Computed values

Compound, Space group, Method, Remark, Effective mass of electrons [m₀]
CsYO₂, R-3m, PBEsol, -, 0.45
ordered AlP₀.₂Sb₀.₈, R3m, r2SCAN+SOC, -, 0.18
SiTiN₂O, I4mm, r2SCAN+rVV10, doubtful, 1.04
K₂LiI₂Br, Immm, PBEsol+D3(BJ), -, 0.33
NaCuZnSnSe₄, I-4, HSE06, -, 0.15
CsNaCdTe₂, I-4m2, LDA, -, 0.15
Hf₂SnGeO₈, I-4m2, r2SCAN+D3(BJ)-ATM, -, 0.45
Sn3SiO8, P3, PBEsol, -, 0.48
GaAsSiTe, P3m1, r2SCAN+rVV10, doubtful, 0.11
Na₂CdSnSe₄, I-4, r²SCAN, -, 0.26
NaScCdH6, P-6, PBEsol, -, 0.49
CaPtAs₂O₈, C2/m, LMBJ, doubtful, 1.86
Al6P2AsSb3, P3m1, vdW-DF3-opt2, doubtful: the gap is so narrow that the bands may be inverted, 0.23
MgAg₂SiSe₄, I-4, HSE06, -, 0.17
Ag2MgGeS2Se2, Fmm2, PBEsol, -, 0.09
Mg2CdZn2S5, R3m, r²SCAN, -, 0.22
BiPSe₂I₂, Pm, r2SCAN+D3(BJ), -, 0.28
Cu₂ZnY₂Se₅, Cm, AM05, -, 0.24
Al₃In₂P₄Sb, P1, v2-sregTM, doubtful, 0.34
Sr₃La₄O₉, R32, LDA, -, 0.49
Cd2Al2O5, Ima2, r2SCAN+D3(BJ), -, 0.29
Sr3In2As4, C2/m, r²SCAN, -, 0.33
Hf₂N₂S, I4/mmm, HSE06, doubtful, 0.35
ordered Mg₀.₇₅Hg₀.₂₅S, P-43m, PBEsol, -, 0.20
MgAg2SnS4, P-42m, PBEsol, -, 0.12
InAl₃TeSe₃, Cm, rVV10, doubtful, 0.14
Rb₃VSe₄, I-43m, PBEsol, -, 1.04
InGa2AlSb4, Amm2, r²SCAN, -, 0.04
wurtz-stannite Ag₂CdSiS₄, -, PBEsol, -, 0.18
RbMgBiCl₆, P312, r2SCAN+rVV10, -, 1.31
WMo₂S₅Te, Cm, r2SCAN+D3(BJ), -, 0.64
BaCdO2, P3121, r2SCAN+D3(BJ), -, 0.42